Simulation summary

compound, symmetry, case, functional, HSE06 ionization potential [eV], E_vac − E_C (HSE06) [eV]
Ag3FeV2O8 (silver iron vanadium oxide), "C2/c, #15", "(001) surface plane, against: water", "HSE06, as a correction to r2SCAN+U", 6.52, 3.69